| compound | space group | system | functional | density of states within about 0.2 eV of the Fermi level [states/eV per atom] | energy relative to the unstrained cell [meV/atom] | mean in-plane stress, positive in tension [GPa] |
|---|---|---|---|---|---|---|
| trigonal Hf2NbSe2Te4 | No. 156 | +1.5% biaxial strain in the (0001) plane | rev-vdW-DF2 | 0.426 | 4.056 | 1.548 |